DFT results

According to HSE06-D3(BJ)//r2SCAN+rVV10, the reaction ZrBr3* + F* → Zr vacancy + ZrFBr3(g) at a top Zr atom (originally bonded to 6 F) on (100) face of β-ZrF₄ (1.54 nm² cell) (remark: not checked against measurements; a state may be metastable) has an energy required for desorption of the etch product of 2.59 eV. According to RPBE//r2SCAN+rVV10, the reaction Ga(NMe2)3* → Ga vacancy + Ga(NMe2)3(g) at a top Ga atom (originally bonded to 5 F) on GaF₃(011̄2) surface at its five-coordinated site (2.01 nm² cell) (remark: not checked against measurements; a state may be metastable) has an energy required for desorption of the etch product of 1.44 eV. At the RPBE//r2SCAN+rVV10 level, the reaction Sc(HCOO)2* + F* → Sc vacancy + ScF(HCOO)2(g) at a top Sc atom (originally bonded to 5 F) on ScF₃(100) surface at its five-coordinated site (1.62 nm² cell) (remark: not checked against measurements; a state may be metastable; the vacancy's form may be peculiar to r2SCAN+rVV10) shows an energy required for desorption of the etch product of 4.21 eV. At the r2SCAN+rVV10 level, the reaction ZnBr* + F* → Zn vacancy + ZnFBr(g) at a top Zn atom (originally bonded to 5 F) on ZnF₂(110) slab (1.65 nm² cell) (remark: not checked against measurements) shows an energy required for desorption of the etch product of 3.61 eV.